compound, symmetry, case, theory, remark, result
β-Si3N4(0001) with 6.0 NH2 and 6.0 NH per nm², -, "W atom (in C10H24N3W; bonded to 3 N, and to N of the surface) of the adsorbed product of the step N-H* + W(NtBu)2(NMe2)2 → N-W(NtBu)2(NMe2)* + HNMe2, coverage 0.67 per nm²", r2SCAN+rVV10, the product may have lower forms, W-N bond length (min) 1.75 Å; distance from W to its farthest bonded N neighbor 1.96 Å; tungsten–nitrogen bond distance to the surface 1.97 Å; vertical distance above the highest heavy atom of the adsorbate-free surface 2.0 Å
gas-phase reaction ScCl3 → ScCl2 + Cl, -, -, a collision-limit estimate on ωB97M(2)//PBE0-D3(BJ) with Lindemann falloff, not checked against measurements, "upper bound on the rate constant as log10(k/s⁻¹), 300 °C, 100 Pa N2 -30.8"
gas-phase dissociative electron attachment e⁻ + Ge2 → Ge⁻ + Ge, -, parent molecule: digermanium, B2GP-PLYP-D3(BJ)//ωB97X-D3(BJ), not checked against measurements; an atom's spin-orbit lowering may be too small, 0 K thermochemical threshold energy 1.65 eV
amorphous Ga-Zn oxide (Ga:Zn = 5:1), -, "O atom (bonded to 2 Ga and 1 Zn at 1.81 to 1.97 Å), defect-free, quenched sample 2", HSE06 on r2SCAN geometries, such values missed their lab check; a learned potential made the glass, ¹⁷O C_Q 5.40 MHz
Mg + Cd system (two neutral atoms in free space), -, "lowest state found, E(AB) − E(A) − E(B)", scalar-relativistic LDA, not checked against measurements, pair potential V(r) at r = 1.8 Å 4.986 eV; pair potential V(r) at r = 2 Å 2.495 eV; pair potential V(r) at r = 2.2 Å 1.154 eV; pair potential V(r) at r = 2.4 Å 0.434 eV; pair potential V(r) at r = 2.6 Å 0.059 eV; pair potential V(r) at r = 2.8 Å -0.124 eV
the gas-phase dissociation CFCl2I → CFClI + Cl, -, -, PBE0-D3(BJ)//ωB97X-D3(BJ), not checked against measurements, bond dissociation energy (BDE) at 0 K 3.05 eV
reaction cyclo[CH(Si)CHCHCHCH]* → (Cp)* + Si* on Si-terminated NiSi2(111), -, -, rev-vdW-DF2, this method missed its lab check, forward activation barrier from the adsorbed reactant 0.83 eV
aqueous HNO3, -, "singlet, protonated at O; ligand, in any protonation state: nitrate", ωB97M-V/SMD//B3LYP-D4 with 12 explicit outer waters, a structure keeps a stray imaginary mode; a species often fell apart among outer waters, average net IAO charge on all outer waters combined 0.17 e
rhodium aluminide, No. 221, "freestanding 0.44-nm-diameter nanowire oriented along the [111] direction, modeled as a periodic Al3Rh3 cell of 6 atoms", PBEsol on rescaled r2SCAN geometries, "its moments gain little, and may vanish with more k-points", density of states at the Fermi level 1.33 states/(eV atom)
"Mo (110), bare", -, "reaction C4H10O3P* + H2O → BuPO3H2 + OH* at a full inhibitor layer of butylphosphonic acid (bound by BuPO3H2 → PC4H10O3* + ½ H2; 5.9 per nm²), slab cell with a surface area of 1.54 nm²", r2SCAN+rVV10, this method missed its lab check on layers' densities and losses, "reaction energy before product desorption, relative to the separated reactants 0.48 eV; reaction energy to the fully separated products, referenced to the separated reactants 0.85 eV; reaction energy from the separated reactants to the separated products, with the surface annealed 0.53 eV; energy cost of desorbing the volatile by-product 0.37 eV"
the product complex of the gas-phase ligand exchange RuF5 + AlH3 → RuHF4 + AlH2F, -, quartet, ωB97M-V//ωB97X-D3(BJ) (ωB97X-V for some structures), not checked against measurements; a structure keeps a stray imaginary mode, 298 K enthalpy referenced to the isolated reactants -456.8 kJ/mol
Ti(CH3)(a) → Ti(a) + CH3(a) on the TiN(100) surface terminated by both N and Ti, -, -, harmonic transition-state theory on rev-vdW-DF2, this method missed its lab check on barriers, log10 of the forward rate constant in s⁻¹ at 200 °C 0.5; log10 of the forward rate constant in s⁻¹ at 300 °C 2.8; log10 of the forward rate constant in s⁻¹ at 400 °C 4.3; log10 of the backward rate constant in site⁻¹ s⁻¹ at 300 °C and unit coverages 10.7
α-cristobalite SiO2(101) surface with 4.9 single silanol groups per nm², -, "Zr atom (bonded to 4 I, and to O of the surface) of intact adsorbed ZrI4, surface coverage 0.61 nm⁻²", r2SCAN on r2SCAN+rVV10 geometries, -, "ground-state partial charge on Zr from Bader analysis 2.03 e; final-state Bader charge of Zr, including the core-hole charge 1.77 e; adsorbate Bader electron gain in the core-hole state (overstates charge transfer) 0.10"
Au at an Ni site in a-Ni50Zr50, -, averaged over sites, PBEsol on r2SCAN geometries, not checked against measurements; a learned potential made the glass; only 1 site gave a value; sites were chosen for an easy hop of the host's atom, "defect-pair binding energy with a neighbouring V_Ni (positive: attractive, negative: repulsive) -0.19 eV; Em into a neighbouring V_Ni 0.35 eV"
hafnium oxide, No. 29, "fluorine-for-oxygen substitution adjacent to a fluorine-for-oxygen substitution, minimum-energy configuration at every charge state", HSE06 hybrid DFT, not checked against measurements, "ΔEf (q = 0) at a hydrostatic volume change ΔV/V0 = -1.5% 46 meV; ΔEf (q = 0) at a hydrostatic volume change ΔV/V0 = +1.5% -48 meV; strain-induced shift in formation energy under -2% in-plane biaxial strain on (001), charge state q = 0 -82 meV; ΔEf (q = 0) at -1% strain under uniaxial stress along [100] -6 meV; ΔEf (q = 0) at +1% strain under uniaxial stress along [100] -3 meV"
"amorphous mixed oxide of indium, gallium and zinc in the atomic proportions 2:1:1", -, "O atom (bonded to 1 In, 1 Ga and 2 Zn; to 1 In and 2 Zn without the defect; 3.82 Å from the defect) at interstitial H (charge -1; as H on metal; nearest metals Zn at 1.6 Å, In at 1.8 Å, In at 3.2 Å, In at 3.4 Å and Ga at 3.5 Å)", HSE06 on r2SCAN geometries, such values missed their lab check; a learned potential made the glass; usually not the lowest form at this charge; includes a lasting rearrangement of the glass, ¹⁷O C_Q 1.31 MHz